Calculated properties

defect stannite ZnIn2Se4 (I-42m); PBEsol; hole effective mass (harmonic mean over directions) 0.214 m0
SrZnAlSi2 (P3m1), (11-20) surface, 8.3 Å thick film; r²SCAN; mean density of states in a window of roughly ±0.2 eV centred on E_F 0.530 states/eV per atom
Bi2Sb2SeTe2S3, freestanding sheet; HSE06@PBE; EA 4.78 eV
InGaAl2N4 (Pm); PBE; unit-cell parameter a 5.266 Å; b-axis length 3.246 Å; lattice parameter c 5.687 Å
face-centered cubic silver, substitutional Ni, site fraction 1/27; PET-OMat-S (machine-learned potential); substitutional energy 0.73 eV
In2SeS (P-6m2); PBE+D3(BJ); theoretical largest gap near E_F 0.507 eV; theoretical gap between the highest occupied and lowest unoccupied levels 0.507 eV
orthorhombic NiGe (Pnma), (100) surface, 5.4 Å film; r²SCAN; work function 4.60 eV
AlIn3Se4 (P1); r2SCAN+D4; atomic volume 27.0 Å³/atom